IrH + F channel of gas-phase IrHF dissociation by ωB97M-V//ωB97X-D3(BJ) (remark: not checked against measurements; a ground state's spin is unsure) -> 0 K bond dissociation energy 3.99 eV
gas-phase dissociation ZrF4(NCMe) → ZrF3(NCMe) + F, NCMe: acetonitrile by B2GP-PLYP-D3(BJ)//ωB97X-D3(BJ) (remark: not checked against measurements) -> 0 K bond dissociation energy 6.75 eV
the gas-phase dissociation Hacac → CH3CCHC(O)CH3 + OH, parent molecule: acetylacetone (enol) by CCSD(T)//ωB97X-D3(BJ) (remark: not checked against measurements) -> 0 K bond dissociation energy 5.08 eV
GaO + Cl channel of gas-phase GaOCl dissociation by B2GP-PLYP-D3(BJ)//ωB97X-D3(BJ) (remark: not checked against measurements) -> 0 K bond dissociation energy 3.89 eV
the gas-phase dissociation BFI2 → BI2 + F by PBE0-D3(BJ)//ωB97X-D3(BJ) (remark: not checked against measurements) -> 0 K bond dissociation energy 6.72 eV
gas-phase dissociation 1,4-C6H4(NH2)2 → C6H7N2 (SMILES [NH]c1ccc(N)cc1) + H, parent molecule: 1,4-diaminobenzene by B2GP-PLYP-D3(BJ)//ωB97X-D3(BJ) (remark: not checked against measurements; spin-contaminated) -> 0 K bond dissociation energy 3.74 eV
BH(NH3) + H channel of gas-phase BH2(NH3) dissociation by r2SCAN-D4//ωB97X-D3(BJ) (remark: not checked against measurements; a ground state's spin is unsure) -> 0 K bond dissociation energy 4.19 eV
gas-phase dissociation Ru(CO)4(SMe2) → Ru(CO)4 + Me2S by r2SCAN-D4//ωB97X-D3(BJ) (remark: not checked against measurements) -> 0 K bond dissociation energy 1.18 eV
the gas-phase dissociation GeHMeCl2 → GeHMeCl + Cl by r2SCAN-D4//ωB97X-D3(BJ) (remark: not checked against measurements) -> 0 K bond dissociation energy 4.13 eV
reaction SiF3(O2CH)(g) → SiF3(g) + O2CH(g) by r2SCAN-D4//ωB97X-D3(BJ) (remark: not checked against measurements) -> 0 K bond dissociation energy 4.98 eV
gas-phase dissociation Mo(NtBu)2Me → Mo(NtBu)Me + NtBu by ωB97M-V//ωB97X-D3(BJ) (remark: not checked against measurements; the double hybrid and the other functionals disagree) -> 0 K bond dissociation energy 4.65 eV
TiCl + Br channel of gas-phase TiClBr dissociation by r2SCAN-D4//ωB97X-D3(BJ) (remark: not checked against measurements) -> 0 K bond dissociation energy 4.36 eV
MnI + I channel of gas-phase MnI2 dissociation by PBE0-D3(BJ)//ωB97X-D3(BJ) (remark: not checked against measurements) -> 0 K bond dissociation energy 3.25 eV
gas-phase dissociation Rh(MeCp)(CO)2 → Rh(MeCp)(CO) + CO by ωB97M-V//ωB97X-D3(BJ) (remark: not checked against measurements; far from the other functionals; a ground state's spin is unsure) -> 0 K bond dissociation energy 2.10 eV
gas-phase dissociation TMDSO → (CH3)2SiHOSiH(CH2)CH3 + H, parent molecule: 1,1,3,3-tetramethyldisiloxane by ωB97M-V//ωB97X-D3(BJ) (remark: not checked against measurements) -> 0 K bond dissociation energy 4.32 eV
gas-phase dissociation GeMe(NH2)3 → GeMe(NH2)2 + NH2 by ωB97M-V//ωB97X-D3(BJ) (remark: not checked against measurements) -> 0 K bond dissociation energy 3.75 eV
gas-phase dissociation GeCp(OH) → GeCp + OH by PBE0-D3(BJ)//ωB97X-D3(BJ) (remark: not checked against measurements) -> 0 K bond dissociation energy 4.20 eV
the gas-phase dissociation Al2Me6 → AlMe3 + AlMe3 by ωB97M-V//ωB97X-D3(BJ) (remark: not checked against measurements) -> 0 K bond dissociation energy 0.85 eV
SiClBrI + Br channel of gas-phase SiClBr2I dissociation by PBE0-D3(BJ)//ωB97X-D3(BJ) (remark: not checked against measurements) -> 0 K bond dissociation energy 3.67 eV
gas-phase dissociation NtBu → tBu + N, parent molecule: tert-butylnitrene by PBE0-D3(BJ)//ωB97X-D3(BJ) (remark: not checked against measurements) -> 0 K bond dissociation energy 3.10 eV
gas-phase dissociation ZnCp → Zn + Cp by r2SCAN-D4//ωB97X-D3(BJ) (remark: not checked against measurements) -> 0 K bond dissociation energy 0.77 eV
SiFI + Cl channel of gas-phase SiFClI dissociation by r2SCAN-D4//ωB97X-D3(BJ) (remark: not checked against measurements) -> 0 K bond dissociation energy 3.14 eV
gas-phase dissociation SiH3(hmds) → SiH3 + hmds, hmds: bis(trimethylsilyl)amido by ωB97M-V//ωB97X-D3(BJ) (remark: not checked against measurements) -> 0 K bond dissociation energy 4.63 eV
gas-phase dissociation SnMe3(CF3) → SnMe2(CF3) + CH3 by ωB97M-V//ωB97X-D3(BJ) (remark: not checked against measurements) -> 0 K bond dissociation energy 3.01 eV
PFCl + F channel of gas-phase PF2Cl dissociation by r2SCAN-D4//ωB97X-D3(BJ) (remark: not checked against measurements) -> 0 K bond dissociation energy 5.21 eV
gas-phase dissociation SiMe(SH) → Si(SH) + CH3 by r2SCAN-D4//ωB97X-D3(BJ) (remark: not checked against measurements) -> 0 K bond dissociation energy 2.82 eV
fragmentation of RhI into rhodium and iodine atoms in the vapor phase by B2GP-PLYP-D3(BJ)//ωB97X-D3(BJ) (remark: not checked against measurements; includes a large, rough spin-orbit shift; a ground state's spin is unsure; an atom's spin-orbit lowering may be too small) -> 0 K bond dissociation energy 2.64 eV
InCl2(CO) + Cl channel of gas-phase InCl3(CO) dissociation by B2GP-PLYP-D3(BJ)//ωB97X-D3(BJ) (remark: not checked against measurements) -> 0 K bond dissociation energy 3.77 eV
gas-phase dissociation Ru(CO)3(CNMe) → Ru(CO)3 + CNMe, CNMe: methyl isocyanide by B2GP-PLYP-D3(BJ)//ωB97X-D3(BJ) (remark: not checked against measurements) -> 0 K bond dissociation energy 2.15 eV
the gas-phase dissociation TiOBr2 → TiOBr + Br by PBE0-D3(BJ)//ωB97X-D3(BJ) (remark: not checked against measurements) -> 0 K bond dissociation energy 3.81 eV
gas-phase dissociation AsH2(SiMe3) → AsH(SiMe3) + H by CCSD(T)//ωB97X-D3(BJ) (remark: not checked against measurements) -> 0 K bond dissociation energy 3.11 eV
the gas-phase dissociation Hf(NH2)4 → Hf(NH2)3 + NH2 by B2GP-PLYP-D3(BJ)//ωB97X-D3(BJ) (remark: not checked against measurements) -> 0 K bond dissociation energy 4.59 eV